According to r²SCAN, SnZn2Ca6 (space group Immm, #71) has a Fermi-level DOS including spin-orbit effects of 0.51 per eV per atom. According to r²SCAN, Pt4FeNb (space group C2/m, #12) has a Fermi-level DOS including spin-orbit effects of 0.57 per eV per atom and a cohesive energy including spin-orbit coupling of 5.75 eV/atom. According to r²SCAN, La3Pt4Ge6 (space group P21/m) has a Fermi-level DOS including spin-orbit effects of 0.36 per eV per atom. According to r²SCAN, SrMgPd4Sb2 (space group R-3m) has a Fermi-level DOS including spin-orbit effects of 0.40 per eV per atom. At the r2SCAN+rVV10 level, TlBi2 (space group P6/mmm) shows a Fermi-level DOS including spin-orbit effects of 0.52 per eV per atom. According to r²SCAN, PtThAs (space group P3m1, #156) has a Fermi-level DOS including spin-orbit effects of 0.58 per eV per atom. At the r²SCAN level, Y4Ga3Sn (space group Pmm2) shows a Fermi-level DOS including spin-orbit effects of 0.56 per eV per atom. At the r2SCAN+rVV10 level, NpTlNa2Br8 (space group P2/m, #10) shows a Fermi-level DOS including spin-orbit effects of 0.10 per eV per atom. At the r²SCAN level, Mn2WTi3 (space group P4/mmm, #123) shows a Fermi-level DOS including spin-orbit effects of 1.09 per eV per atom and a cohesive energy including spin-orbit coupling of 4.71 eV/atom. At the r²SCAN level, Sn2PdMgBa (space group I-4m2, #119) shows a Fermi-level DOS including spin-orbit effects of 0.39 per eV per atom. At the r²SCAN level, AuPd2Sb (space group Fm-3m, #225) shows a Fermi-level DOS including spin-orbit effects of 0.31 per eV per atom. According to r²SCAN, Sn3Pt2PdCe3 (space group P-62m, #189) has a Fermi-level DOS including spin-orbit effects of 0.51 per eV per atom. At the r²SCAN level, Ca3La2Au2 (space group C2/m) shows a Fermi-level DOS including spin-orbit effects of 0.79 per eV per atom. At the r²SCAN level, UNi2Tl2S4 (space group C2/m, #12) shows a Fermi-level DOS including spin-orbit effects of 0.52 per eV per atom. At the r²SCAN level, Ga2Au3Ag (space group C2/c, #15) shows a Fermi-level DOS including spin-orbit effects of 0.28 per eV per atom. At the r²SCAN level, SnAl2Ni8 (space group C2/m, #12) shows a Fermi-level DOS including spin-orbit effects of 0.76 per eV per atom. At the r²SCAN level, Pt3Rh2Nb3 (space group Pmmm, #47) shows a Fermi-level DOS including spin-orbit effects of 0.64 per eV per atom and a cohesive energy including spin-orbit coupling of 6.24 eV/atom. At the r2SCAN+rVV10 level, Ag3ScBa2Sb4 (space group P-4m2, #115) shows a Fermi-level DOS including spin-orbit effects of 0.44 per eV per atom. According to r²SCAN, PtIrVNb (space group Pmmm, #47) has a Fermi-level DOS including spin-orbit effects of 0.58 per eV per atom and a cohesive energy including spin-orbit coupling of 6.26 eV/atom. At the r²SCAN level, SnIr3La6 (space group P21/m, #11) shows a Fermi-level DOS including spin-orbit effects of 0.67 per eV per atom. According to r²SCAN, IrAgZn4 (space group C2/m) has a Fermi-level DOS including spin-orbit effects of 0.30 per eV per atom. At the r2SCAN+rVV10 level, Ir2NiSe5 (space group Cmcm, #63) shows a Fermi-level DOS including spin-orbit effects of 0.60 per eV per atom. At the r²SCAN level, Sn4PtIr (space group P4/mmm, #123) shows a Fermi-level DOS including spin-orbit effects of 0.22 per eV per atom. At the r²SCAN level, ZnAuSb2 (space group Cm, #8) shows a Fermi-level DOS including spin-orbit effects of 0.36 per eV per atom.